DFT results

1. HoZnAsO (P4/nmm): r2SCAN energy spacing of the two uppermost valence bands 0.00 eV
2. Cu₄Si (Imma): r2SCAN imaginary part of the interband dielectric function at 0.5 eV 64, imaginary part of the interband dielectric function at 0.75 eV 33, imaginary part of the interband dielectric function at 1 eV 19, imaginary part of the interband dielectric function at 1.25 eV 18, imaginary part of the interband dielectric function at 1.5 eV 16, imaginary part of the interband dielectric function at 2 eV 15
3. Sc2Mg3Co2 (Cmmm): r2SCAN elastic constant C11 85.7 GPa, elastic constant C12 45.1 GPa, elastic constant C13 52.1 GPa, elastic constant C22 81.6 GPa, elastic constant C23 31.2 GPa, elastic constant C33 95.3 GPa
4. K2ScCrS4 (P2/m): r2SCAN computed energy band gap 1.81 eV
5. MgZr₂ (R-3m): r2SCAN nearest-neighbour spacing d(Zr–Zr) 3.08 Å, nearest-neighbour spacing d(Mg–Mg) 3.24 Å
6. C16H28Cu4I4N4O2S2 (P-1): r2SCAN+rVV10 iodine 5p occupation number per atom 5.5, iodine 5p band centre (filled states only, valence band top at zero) -2.55 eV
7. K₃FeV₂O₈ (P-3m1): HSE06 computed energy band gap 3.32 eV
8. Eu₂GeSe₄ (P2₁/m): r2SCAN+rVV10 shortest Ge–Se bond length 2.35 Å, shortest Eu–Se bond length 3.06 Å
9. BaMoTeO₅F₂ (P2₁/c): r2SCAN barium 5p occupation number per atom 5.9, barium 5p band centre (filled states only, valence band top at zero) -10.13 eV, molybdenum 4d occupation number per atom 3.3, molybdenum 4d band centre (filled states only, valence band top at zero) -4.21 eV, tellurium 5s occupation number per atom 1.4, tellurium 5s band centre (filled states only, valence band top at zero) -7.85 eV
10. HfZn8 (I4/mmm): r2SCAN imaginary part of the interband dielectric function at 0.5 eV 70, imaginary part of the interband dielectric function at 0.75 eV 38, imaginary part of the interband dielectric function at 1 eV 40, imaginary part of the interband dielectric function at 1.25 eV 50, imaginary part of the interband dielectric function at 1.5 eV 42, imaginary part of the interband dielectric function at 2 eV 31
11. Ru₂GeSi (P4/mmm): r2SCAN bare conduction-electron plasma energy E_p 5.91 eV, minimum principal-axis bare plasma energy ħω_p,min 5.28 eV, lowest plasmon frequency 23.28 eV, solar absorptance of an opaque sample 45 %, light transmittance τ_v of a 10 nm layer 29 %, width of the energy range where the principal components of Re ε differ in sign 0.00 eV
12. CsCo₂PuCl₈ (R32): r2SCAN+U+rVV10 electron effective mass m_n* (density of states) 25 m₀, effective density of states in the conduction band at 300 K 3.2e+21 per cm³, separation between the lowest conduction band and the next one of the same spin 0.00 eV, energy separation to the opposite-spin conduction band minimum 1.56 eV, hole DOS effective mass 19 m₀, effective density of states in the valence band at 300 K 2e+21 per cm³
13. MnCoPt6 (C2/m): r2SCAN Drude plasma energy ħΩ_p 4.35 eV, Fermi velocity v_F (rms) 3.47 ×10⁵ m/s, resistivity–mean free path product (ρλ) 10.8 ×10⁻¹⁶ Ω m², plasma frequency along the direction where it is lowest 4.18 eV, maximum plasma energy ħω_p 4.51 eV, ρ_0λ along the best axis 10.3 ×10⁻¹⁶ Ω m²
14. BaSr₃Pd (Cmc2₁): r2SCAN+rVV10 Drude plasma energy ħΩ_p 1.64 eV, Fermi velocity v_F (rms) 2.66 ×10⁵ m/s, resistivity–mean free path product (ρλ) 53.4 ×10⁻¹⁶ Ω m², plasma frequency along the direction where it is lowest 1.40 eV, maximum plasma energy ħω_p 1.88 eV, ρ_0λ along the best axis 39.5 ×10⁻¹⁶ Ω m²
15. CaRu(PO₄)₂ (C2/m): r2SCAN shifted to the HSE06 gap index of refraction for c-polarized light (589 nm) 1.95, 589 nm refractive index along an indicatrix axis inclined at 3° to b 2.02, refractive index at 589 nm nearly parallel to a* 2.05
16. TaW7 (P4/mmm): r2SCAN nearest-neighbour spacing d(W–W) 2.75 Å, shortest Ta–W bond length 2.77 Å